First-principles data

| compound | space group | system | theory | remark | result |
|---|---|---|---|---|---|
| zinc blende SiGe | - | Au_Si center, 6.25% Au | r²SCAN | - | lattice constant a 5.559 Å; mean distance from the doped site to its 4 nearest neighbours 2.485 Å; change in volume per atom 0.856 % |
| orthorhombic CuScB(100) surface | Cmcm, No. 63 | 5.1 Å film | HSE | - | work function 4.1 eV |
| trigonal PtPdCa2O6 | P312, No. 149 | - | GGA-PBEsol | - | bulk modulus 106 GPa |
| monoclinic PtBaP2 | P2/m, No. 10 | - | r²SCAN | - | lattice constant a 4.584 Å; lattice constant b 3.918 Å; lattice constant c 5.281 Å |
| MoCu3Te4 | P-43m | P substituting for Te, 1 in 16 | r²SCAN | - | density of states within about 0.4 eV of the Fermi level 0.621 states/eV per atom |
| monoclinic Ga2MgGeO6(110) surface | C2/c, No. 15 | 12.9 Å film | DFT-LDA | doubtful: it includes the strain energy of another functional's geometry | surface energy 1.2 J/m2 |
| Ag5In2Sn2 | P-1 | (010) surface, 5.1 Å film | HSE | doubtful | density of states within about 0.2 eV of the Fermi level 0.371 states/eV per atom |
| rhombohedral ScBr3 | R-3, No. 148 | freestanding sheet, 3 layers | r²SCAN+D3(BJ) | - | ionization potential 7.6 eV |
| monoclinic Ag5Pd2 | C2/m, No. 12 | Cu_Ag center (site 1 of 3), 1 in 20 | MS0 | doubtful: it includes the strain energy of another functional's geometry | substitution energy 0.2 eV |
| monoclinic Sn2Pd3Au2 | C2/m, No. 12 | Cd_Au center, 1 in 8 | HSE | - | substitution energy -0.2 eV |
| orthorhombic CrZnSnSe4 | Imma, No. 74 | Au_Sn center, 1 in 4 | HSE | - | density of states within about 0.4 eV of the Fermi level 0.174 states/eV per atom; spin polarisation near the Fermi level 36.34 %; net spin moment of the cell 10.99 μB; largest spin moment on one atom 3.114 μB |
| alpha-Cr2Na2O7 | - | S_O center (site 1 of 7), 1 in 28 | GGA-PBEsol | - | calculated widest gap near the Fermi level 1.895 eV; calculated gap between filled and empty levels 1.895 eV |
| tetragonal Rh2SrSiGe | I4mm, No. 107 | neutral V_Si center, 25-atom cell, from the pure elements | PET-MAD-S 1.6 (machine-learned potential) | - | formation energy 3.0 eV |
| tetragonal Ni3Pd2Fe2Mn3 | P4mm, No. 99 | Au_Pd center (next to 8 Fe and 4 Pd), 25% Au | EV93 | - | density of states within about 0.4 eV of the Fermi level 0.676 states/eV per atom; spin polarisation near the Fermi level -51.54 %; net spin moment of the cell 39.25 μB; largest spin moment on one atom 3.664 μB |
| hexagonal AlTi4CN2 | P63/mmc, No. 194 | P_N center, 8.33% P | HISS | - | density of states within about 0.4 eV of the Fermi level 0.274 states/eV per atom |
| Co3Si | Cmcm | (110) surface, 14.2 Å film | r²SCAN | - | mean distance to the nearest neighbour 2.317 Å; distance between the film's outermost nuclei 13.02 Å; shortest distance between two atoms 2.277 Å |
| BiSbSeTe2 | Cm | sheet, 2 layers | r²SCAN+D3(BJ) | doubtful | ionization potential 5.1 eV |
| Nb | P63/mmc | Ta substituting for Nb (16-fold site), 1 in 36 | r²SCAN+rVV10+SOC | - | density of states within about 0.4 eV of the Fermi level 0.799 states/eV per atom |
| 3R-CuScO2 | - | Fe_Cu center, 1 in 7 | r²SCAN | doubtful: the run may have ended in a false, metastable or unconverged electronic or spin state | substitution energy 0.8 eV |
| tetragonal SnCd4Se5(100) surface | I4/mmm, No. 139 | 8.0 Å film | r²SCAN | - | mean distance to the nearest neighbour 2.639 Å; distance between the film's outermost nuclei 8.247 Å; shortest distance between two atoms 2.559 Å |
| VNbO4 | Pmma | - | r²SCAN | - | largest spin moment on one atom 1.398 μB |
| tetragonal ZnIr2Sc3(101) surface | P4/mmm, No. 123 | 9.1 Å film | r²SCAN | - | surface energy 2.2 J/m2 |
| HfGe | - | (001) film, about 10 Å thick, with Pb for the outermost Ge | DFT-LDA | - | work function 4.2 eV |
| monoclinic NbCrSr2O6 | C2/m, No. 12 | N_O center (5-fold site), 1 in 18 | PBEsol+DMFT | not the ground state | largest lasting moment of a d shell in the paramagnet 2.859 μB; largest instantaneous moment of a d shell 3.028 μB |
| Au4Ag4Sn | I4/mmm | - | PET-OMat-S (machine-learned potential) | - | elastic constant C44 27.05 GPa; Poisson's ratio (Hill average) 0.427; longitudinal speed of sound in a polycrystal 2.954 km/s; transverse speed of sound in a polycrystal 1.057 km/s; elastic Debye temperature 135.1 K |
| hexagonal Ga2Co3La | P6/mmm, No. 191 | - | HSE | - | density of states within about 0.4 eV of the Fermi level 0.414 states/eV per atom; spin polarisation near the Fermi level -18.81 %; largest spin moment on one atom 1.950 μB |
| MAX-phase GaTi2C | - | Fe_Ga center, 1 in 8 | HISS | - | density of states within about 0.4 eV of the Fermi level 0.292 states/eV per atom; spin polarisation near the Fermi level 5.88 %; largest spin moment on one atom 2.933 μB |
| rhombohedral AlSc3O6 | R-3, No. 148 | Br_O center (site 2 of 2), 1 in 24 | GGA-PBEsol | - | net spin moment of the cell 1 μB; largest spin moment on one atom 0.154 μB |
| RuRh2 | P-3m1 | (11-20) surface, 5.3 Å film | MS-PBEl | - | work function 4.6 eV |
| monoclinic In8PAs7 | Cm, No. 8 | S_As center (site 4 of 7), 1 in 21 | r²SCAN | - | lattice constant a 7.471 Å; lattice constant b 4.307 Å; lattice constant c 28.19 Å; mean distance from the doped site to its 4 nearest neighbours 2.662 Å; change in volume per atom 0.418 % |
| InTi | - | (001) thin film, about 10 Å thick ({10-10} on the underlying hexagonal axes) | r²SCAN | doubtful: the cells may be in different spin or electronic states, so their differences needn't come from the stated change | density of states within about 0.2 eV of the Fermi level 1.339 states/eV per atom |
| Hf4AlC2Se | P-6m2 | (11-20) surface, 8.3 Å film | MACE-MPA-0 (machine-learned potential) | - | surface energy 1.9 J/m2 |